Simulation summary

HSE06+D3 gives C6H4BrNO in P21, No. 4 (under 8 GPa) a calculated minimum direct band gap of 2.294 eV.
HSE06+D3 predicts that C7H7BrN2S in P-1, No. 2 (under 2 GPa) has a calculated minimum direct band gap of 4.312 eV.
GFN1-xTB (tight binding) gives W2MoS6 in P-6m2 (remark: doubtful: it relaxed to a cell whose proportions differ from the given one's by over 8%) a calculated minimum direct band gap of 1.137 eV.
HSE06+D3 gives CdI2-type YbI2 in P-3m1 (remark: doubtful: two programs disagree under rVV10; 4f levels left out) a calculated minimum direct band gap of 5.100 eV and a hole conductivity effective mass (directional harmonic mean) of 0.872 m_e.